At the hybrid DFT (HSE06) level, near-interfacial nitrogen vacancy in the Al2SiO5/GaN(0001) system (d = 4.1 Å from interface 1 into GaN, (0001) Ga-face of GaN abutting Al2SiO5, NN: 4 Ga) (remark: one site in one model; this method missed its lab check) shows a (+1/0) charge transition level above the a-Al2SiO5 VBM of 3.74 eV, an E_CBM(a-Al2SiO5) − ε(+1/0) of 1.98 eV, a 0/-1 trap level above the GaN valence band edge of 3.06 eV, an EC − Et (0/-1, GaN) of 0.15 eV, a (0/-1) charge transition level above the a-Al2SiO5 VBM of 3.84 eV and an E_CBM(a-Al2SiO5) − ε(0/-1) of 1.87 eV. According to DFT (r2SCAN), K on Ru's site in amorphous Ru37Ta37N26 (mean over sites) (remark: not checked against measurements; a learned potential made the glass; some hops differ from the host atom's; only 1 site gave a value; sites were chosen for an easy hop of the host's atom) has an E_bind to an adjacent Ru vacancy (> 0 for attraction) of 0.81 eV. At the DFT (r2SCAN) level, an As–P defect pair (As_Si–P_Si) in 4H-SiC (space group P6_3mc) (4H polytype, charge 0, Cs symmetry, local vibrational mode: the 2nd highest of 2, mostly of atoms other than the defect's P, in a phonon gap) (remark: the structure may be metastable in r2SCAN) shows a fraction of the mode's kinetic energy on a C atom 1.93 Å from the defect's P atom of 0.65 and a mode KE fraction on one nearby Si of 0.06. According to DFT (r2SCAN), solute Sb atoms in V2N (space group P-31m) (element-rich limits at μi = μi(pure element) or where a vacancy formation energy reaches zero, other compounds neglected) (remark: not checked against measurements) has an activation energy for interstitial diffusion at equilibrium under V-rich conditions, referenced to the most stable site of 4.79 eV and an activation energy for interstitial diffusion at equilibrium under N-rich conditions, referenced to the most stable site of 6.43 eV. At the r2SCAN+rVV10 with PBEsol's Born charges and ε∞ level, rutile TiO2 with 1 B for Ti and 1 Ta for Ti in 16 formula units (lowest arrangement found, stress-free, space group P1, the ideal rutile cell's axes a ≤ b, single domain at 0 K and fixed strain) (remark: this method missed its lab check; the rutile cell can't hold a distortion that may lower it; the cell is polar, so this may be a frozen ferroelectric's response; undoped rutile TiO2 comes out much too soft) shows a c-axis relative permittivity between −1 and +1 MV/cm of 155, a change in c-axis polarization on applying 1 MV/cm along c with the stiffer polarity of 13.39 μC/cm², an electrostatic energy density stored under a c-axis field of 1 MV/cm in the stiffer sense of 6.32 J/cm³, a change in c-axis polarization on applying 1 MV/cm along c with the softer polarity of 13.88 μC/cm² and an electrostatic energy density stored under a field of 1 MV/cm applied in the softer sense of the c axis of 6.64 J/cm³. At the LC-ωPBE-D3(BJ)/SMD//B3LYP-D4 level, the aqueous cleavage of the Si-Cl bond of Si(SiH3)3-Cl (a cluster model of silicon after a halogen's etch) by F⁻ (6 further explicit waters, etchant at 1 mol/L, associative path) (remark: this method missed its lab check; rough, as its top isn't a saddle) shows a Gibbs free energy barrier at 25 °C (largest rise from the reactants or any preceding minimum) of 26.0 kJ/mol and a log10(k_Eyring/s⁻¹) per bond at 25 °C with 1 mol/L etchant of 8.2. At the hybrid DFT (HSE06) level, a Ga–Ge defect pair (Ga_Zr–Ge_Zr) in m-ZrO2 (charge 0, spin 1/2, about C1 symmetry, nucleus: Ga with 4 O at 1.89 to 1.94 Å, part of the defect, 2.46 Å from the atom with the most spin) (remark: a lower, rearranged state exists; the isotropic part lacks core polarization) shows a smallest-magnitude principal value of the ⁶⁹Ga hyperfine tensor of -65.7 MHz, a ⁶⁹Ga principal hyperfine coupling constant (second largest in magnitude) of -67.3 MHz and a principal value of A(⁶⁹Ga) with the greatest magnitude of -72.0 MHz. According to hybrid DFT (HSE06), B on Mg's site next to F on O's site in MgO (space group Fm-3m) (charge -1, spin 1/2, about Cs symmetry, nucleus: O with 6 Mg at 2.09 to 2.13 Å, 3.02 Å from the atom with the most spin, mean of 2 alike) has a p-projected spin magnetization within the atom's PAW sphere of 0.006 electrons. According to PBEsol at r2SCAN's lattice, a substitutional N impurity at the O site in o-HfO2 (space group Pca2_1) (charge +3, at a 3-fold site of O, C1 symmetry, local vibrational mode: the 2nd highest of 2, an asymmetric O-N-Hf stretch) (remark: its lab check passed, but had no case like this; may lie within the host's longitudinal optical band) has a harmonic frequency of 809 1/cm. At the DFT (PBEsol) level, the band of the O-H stretch of hydrogen-bonded OH bonded to two Al (one mode per cell) at the reacting site after the step O-H* + HfCl4 → O-HfCl3* + HCl on hydroxylated α-Al2O3(0001), with 15.3 bridging OH per nm² (1.4 nm² cell) (remark: such values missed their lab check in r2SCAN+rVV10; the product may have lower forms) shows a harmonic vibrational frequency of 3522 1/cm. According to LC-ωPBE-D3(BJ)/SMD//B3LYP-D4, H3O⁺-mediated Si–O bond hydrolysis in Si(GeH3)3–OH (SiGe cluster model) in aqueous solution (3 additional explicit H₂O, etchant at 1 mol L⁻¹, associative reaction path) (remark: this method missed its lab check; the change with temperature is unreliable; probably too high, as the hydronium must stay beside the bond) has a log10(k_Eyring/s⁻¹) per bond at 80 °C with 1 mol/L etchant of 2.2 and a log10(k_Eyring/s⁻¹) per bond at 160 °C with 1 mol/L etchant of 2.5. At the hybrid DFT (HSE06) level, a S–H defect pair (S_Si–H_i) in Si (charge 0, spin 1/2, about C3v symmetry, nucleus: Si with 4 Si at 2.35 to 2.37 Å, 3.81 Å from the atom with the most spin, mean of 6 alike) (remark: the cell is far too small for this state; the isotropic part lacks core polarization) shows a Si-29 contact hyperfine constant of -22.6 MHz and a ²⁹Si anisotropic hyperfine parameter b (with A∥ = a + 2b) of -1.01 MHz. At the DFT (r2SCAN) level, the Ti-F complex formed by replacing two Cu atoms with one Ti and one F in Cu (space group Fm-3m) (supercell of 108 sites, pair 4.17 Å apart on sites 3.57 Å apart, no host atom adjacent to both) (remark: this method missed its lab check on indium's pairs in Cu and Ag) shows an E_bind (> 0 attractive, < 0 repulsive) of -0.062 eV. At the r2SCAN ΔSCF on r2SCAN+rVV10 geometries level, a Si atom (in Cl2HSi; bonded to H and 2 Cl, and to O of the surface) of reacted SiHCl3 (split into Cl2HSi (on Cu and O) and Cl (on Cu)) on clean Cu2O(111) surface (coverage = 0.81/nm2) (remark: not checked against measurements; another termination may be more stable; the surface is metastable, as it has a lower form; includes a rearrangement of the slab; other products may be lower; less sure, as electrons probably drifted into a level that the hole pulls down) shows a ΔBE(Si 2p3/2) vs. Si bonded to H and 3 Cl in SiHCl3(g) of -1.46 eV and a final-state relaxation contribution to the Si 2p3/2 core-level binding-energy shift vs. gaseous SiHCl3 (Si bonded to H and 3 Cl) of -1.79 eV. According to HSE06 (relaxed in HSE06) + transition-state theory with r2SCAN prefactors, interstitial H in amorphous In-Ga-Zn oxide (In:Ga:Zn = 3:1:2) (168-atom sample no. 5) (remark: a learned potential made the glass; the activation energy is too high, to judge by measurements) has a log10 of the diffusion pre-exponential factor D0 in cm²/s, charge state +1, 100 to 400 °C of -1.5. At the RPBE level, S substituting for Ni at the coincidence interface of Si-terminated NiSi2(111) with N-terminated TiN(111) (one solute atom per 0.88 nm², matched at 7:12 surface cells, rotated by 10.9°, TiN strained by -2.8% and -2.8%) (remark: the same calculation in r2SCAN missed its lab check; an idealized interface, with no sites tried inside the TiN; the fracture surfaces are metastable; the conductor would break within itself first) shows a ΔW_sep per solute atom (Rice-Wang), solute on the NiSi2 fracture surface, negative for embrittlement of -2.23 eV. According to HISS, Ag on Ga's site in CuAu-I ordered InGaAs2 (space group P-4m2) (net spin 0 μB at charge 0 and 1 μB at charge -1) (remark: the spin is unsure; such values missed their lab check) has a spectral width of the emission at T = 0 K (e⁻ capture, initial q = 0) of 0.10 eV and a PL FWHM (0 K, hole capture, initial charge -1) of 0.08 eV. According to r2SCAN on HSE06 geometries, a vacancy–H defect pair (Va_Y–H_i) in bixbyite Y2O3 (charge -1, spin 1/2, on the Y site with 6 O at a mean 2.28 Å, about C1 symmetry, nucleus: O with 4 Y at 2.28 to 2.35 Å, 2.81 Å from the atom with the most spin) (remark: this charge is never the stable one) has a net unpaired spin inside the atomic Voronoi polyhedron of 0.089 electrons. According to DFT (r2SCAN), K diffusing by the vacancy mechanism in MoC (space group P-6m2) (substituting for Mo, as a complex with a vacant Mo site) (remark: not checked against measurements; the host rearranges differently round the pair and the lone vacancy) has a vacancy–solute binding energy, positive for attraction of 3.08 eV. According to r2SCAN+rVV10, rutile TiO2 with 1 Zn for Ti and 1 W for Ti in 16 formula units (lowest arrangement found, stress-free, space group Fmm2, the ideal rutile cell's axes a ≤ b) (remark: not checked against measurements) has a cell parameter a of 4.598 angstrom, a cell parameter along the b axis of 4.598 angstrom, a c of 2.959 angstrom, a cell volume per formula unit of 31.28 Å3 and a max. cell-angle deviation from 90° of 0.3 deg. According to r2SCAN+rVV10, the band of the Si-C stretch of CH3 bonded to Si (mixed with the rock of CH3 bonded to Si; the higher in wavenumber of 2 such; one mode per cell) at the reacting site after the step SiMe3* → SiMe2* + Me* (earlier: SiMe3(NMe2) dissociates at its bond to NMe2) on adsorbate-free Ru(0001) (cell area 1.0 nm²) (remark: the product may have lower forms) has a mean bond length ⟨r⟩ of the stretching bonds of 1.896 angstrom, a Cartesian interatomic force constant along the bond of 12.1 eV/Å² and a fraction of the band's vibrational character from the assigned motion of 59 %. At the rev-vdW-DF2 on r2SCAN+rVV10 geometries level, the reaction Si-N + H2 → Si-H + H-N of one molecule with one Si-N bond in hydrogenated amorphous silicon carbonitride (SiCN:H) with 21% H (modelled as Si46N32C26H28) (at one 1.87 Å bond picked for a low transition state, with the attacked Si bonded to 3 N and 1 C, and the leaving N to 3 Si at angles of 108° and 133° to the bond) (remark: barely checked against measurements; the glass is a bond-switching model; this glass's gap and easiest reactions may be those of defects; probably about 0.2 eV too low, to judge by coupled cluster on molecules) shows a TS energy (relative to the isolated molecule and bare glass) of 1.36 eV and a barrier to reaction from the molecule's energetically most favourable state beside the bond of 0.25 eV. At the DFT (r2SCAN) level, Al on the Ni site at the (111) twin boundary in MnP-type NiSi (one solute per 1.14 nm² of boundary area) (remark: not checked against measurements) shows an E_seg,min (from a substitutional site in bulk NiSi, negative if bound) of -1.33 eV. According to ωB97X-D3(BJ), gaseous Ta((CH3)3CN)(N(CH3)2)2(SiHCl2) has a μ_tot of 4.56 D. At the transition-state theory with Eckart tunneling on ωB97M-V//ωB97X-D3(BJ) level, the gas-phase ligand exchange Ni(tmeda)Cl2 + SiH2I2 → Ni(tmeda)ClI + SiH2ClI (tmeda: tetramethylethylenediamine) (remark: not checked against measurements) shows a log10 of the high-pressure-limit rate constant (cm³ molecule⁻¹ s⁻¹) at 100 °C of -21.6, a log10 of the high-pressure-limit rate constant (cm³ molecule⁻¹ s⁻¹) at 200 °C of -20.6, a log10 of the high-pressure-limit rate constant (cm³ molecule⁻¹ s⁻¹) at 300 °C of -19.9 and a log10 of the high-pressure-limit rate constant (cm³ molecule⁻¹ s⁻¹) at 400 °C of -19.4. At the ωB97M-V/SMD//B3LYP-D4 level, the reaction SiF3(Si(GeH3)2(SiH3)) + H2O = SiF3(OH) + SiH(GeH3)2(SiH3) (aqueous, as written) (1 molar in pure water, molecules treated as undissociated, explicit solvent omitted) (remark: checked against only a few measurements) shows a ΔrG(25 °C) of -104.0 kJ/mol and an electronic reaction energy ΔE of -81.2 kJ/mol. At the r2SCAN+rVV10 level, the reaction C-C + HBr → C-Br + H-C of one molecule with one C-C bond in a-C:H with 36 at.% H (modeled as C96H54) (single bond picked as typical, 1.57 Å, attacked C with 1 H and 3 C, leaving C with 4 C, bond angles to it 98°, 104° and 121°) (remark: the glass is a bond-switching model; the highest of 2 saddles; rough, as the saddle's unstable mode wasn't resolved; the product is barely a minimum) shows a zero-point vibrational energy (ZPVE) correction to the saddle-point energy relative to the free molecule and the gas-free glass of 0.16 eV. At the RPBE on r2SCAN geometries level, a substitutional Sb impurity at the W site in WN (space group Pm-3m) (element-rich limits at μi = μi(pure element) or where a vacancy formation energy reaches zero, other compounds neglected) (remark: not checked against measurements) shows a defect formation energy of dissolved Sb, W-rich chemical potentials, bulk Sb reference of 4.90 eV and a defect formation energy of dissolved Sb, N-rich chemical potentials, bulk Sb reference of 4.42 eV. At the RPBE-D3//r2SCAN+rVV10 level, SiMe3(NHSiMe3) adsorbed on bare GaN(10-10) (coverage 0.55 per nm², reacted: split into Si2C5H16N (on Ga and N) and CH3 (on Ga), 1 Si-C bond opened) (remark: not checked against measurements; other products may be lower) shows an E_ads for reactive adsorption from the gas phase (negative if exothermic) of -3.22 eV. According to ωB97X-D3(BJ), the oxidative addition RhCl3(g) + CH3CH2I(g) → Rh(C2H5)Cl3I(g) (remark: a species has a lower, rearranged form) has a Hirshfeld charge of the rhodium atom in the product of 0.40 e. At the DFT (PBEsol) level, Ti diffusion along the Σ5 (001) twist grain boundary in fcc Ir (remark: the same calculation in r2SCAN missed its lab check) shows a relative energy of substitutional Ti, referenced to the most stable Ti state there of 0.00 eV, an E(Ti_Ir + V_Ir pair) − E(most stable Ti state there) of 1.46 eV and an excess energy of interstitial or interstitialcy Ti over the most favorable Ti state there of 2.64 eV. At the CCSD(T)//ωB97X-D3(BJ) level, the protolytic elimination of HCl from BCl3 + CH3SH to form BCl2SCH3 in the gas phase (remark: the same calculation in ωB97M-V missed its lab check on activation energies) shows a H(TS) − H(separated reactants) at 298 K on the singlet (S = 0) surface of 69.2 kJ/mol.